First-principles data

GaN (gallium nitride), Mo_i defect, charge +2, spin 1, about Cs symmetry, nucleus: Ga with 4 N at 1.91 to 1.99 Å, 3.87 Å from the atom with the most spin, mean of 2 alike; HSE06; e²qQ/h for ⁶⁹Ga: 19.8 MHz; EFG asymmetry (Vxx − Vyy)/Vzz: 0.85; spin density integrated over the atom's Voronoi cell: 0.001 electrons; spin-up minus spin-down s occupation in the atom's PAW sphere: 0.001 electrons